SiBr₂N(CH₃)₂* → SiBrN(CH₃)₂* + Br* on the Si-terminated NbSi₂(101̄2) surface was studied in r²SCAN+rVV10//rev-vdW-DF2 (remark: the same calculation in rev-vdW-DF2 missed its lab check), where its activation energy (Ea) relative to the adsorbed reactant state equals 0.36 eV.
Ge on Al's site next to a vacancy of O in α-Al2O3 [R-3c] (charge -2, spin 1/2, about C1 symmetry, nucleus: O with 3 Al at 1.77 to 1.85 Å, 2.41 Å from the atom with the most spin) was studied in DFT-HSE06, where its site-projected net spin of p character (PAW sphere) equals 0.063 electrons.
N on O's site in amorphous InGaZnO4 of low density (4.75 g/cm³) (at an O site originally bonded to In at 2.11 Å, In at 2.14 Å, In at 2.26 Å) was studied in DFT-HSE06 (remark: a learned potential made the glass; not checked against measurements, and a related check on crystals missed; a single hole may be bound too weakly; one site in one model), where its E_CBM - E(0/1+) equals 1.04 eV, its E_CBM - E(1-/0) equals 0.67 eV, its E(0/1+) - E_VBM equals 1.72 eV and its E(1-/0) - E_VBM equals 2.09 eV.
A C atom (in C6H13S; bonded to 2 H and 2 C; one of 4 alike) of reacted HexSH (split into C6H13S (on Ru) and H (on Ru)) on bare Ru(0001) (coverage 0.99 per nm²) was studied in RPBE ΔSCF on r²SCAN+rVV10 geometries (remark: its lab check passed, but had no case like this; other products may be lower), where its C 1s core-electron binding energy (CEBE) from EF on a scale anchored to one measured line equals 284.31 eV.
Sc- and W-codoped o-HfO₂ (Pca2₁), Sc at 6.25% and W at 3.12% of the cation sublattice (no applied stress, random alloy modelled by one Hf₂₉Sc₂WO₆₄ SQS, single-domain, axis convention: 1 the longest axis, 3 parallel to P on the fluorite-referenced branch) was studied in DFT-HSE06 (remark: not checked against measurements), where its elastic modulus C44 equals 96 GPa, its elastic modulus C55 equals 85 GPa and its elastic modulus C66 equals 129 GPa.
The reaction O-H* + HfCp(OMe)3 → O-Hf(OMe)3* + CpH (HfCp(OMe)3 = (cyclopentadienyl)trimethoxohafnium) on a-HfO₂ slab with 6.7 surface OH per nm² (1.19 nm² supercell) was studied in r²SCAN+rVV10 (remark: not checked against measurements; one patch of a glass that a learned potential made), where its ΔE, separated reactants → adsorbed products equals -2.10 eV, its reaction energy from the separated reactants to the separated products equals -1.61 eV, its energy of the separated products relative to the separated reactants, with surface annealing equals -1.75 eV and its desorption energy of the gaseous by-product equals 0.49 eV.
TiN [Fm-3m] (in tension along [110], other stresses relaxed) was studied in DFT-PBEsol (remark: past the first instability in r2SCAN), where its true tensile stress at 30% strain equals 58.1 GPa, its true tensile stress at 32.5% strain equals 58.6 GPa, its true tensile stress at 35% strain equals 58.9 GPa, its true tensile stress at 37.5% strain equals 58.7 GPa, its true tensile stress at 40% strain equals 58.2 GPa and its true tensile stress at 42.5% strain equals 57.3 GPa.
The complex formed by interstitial Na and B at the Si position in α-quartz silicon dioxide [P3₂21] (charge 0, C1 symmetry, atom: the defect's B, with 4 O as neighbours) was studied in DFT-r2SCAN, where its largest eigenvalue of the on-site force-constant matrix (all other atoms held fixed) equals 35.9 eV/Å², its middle eigenvalue of the on-site force-constant matrix with all other atoms held fixed equals 27.5 eV/Å² and its on-site IFC (softest axis, other atoms fixed) equals 22.3 eV/Å².